Calculated properties

When Mg5Pt6Al [Immm] is calculated with r2SCAN, the volume is 15 Å³ per atom.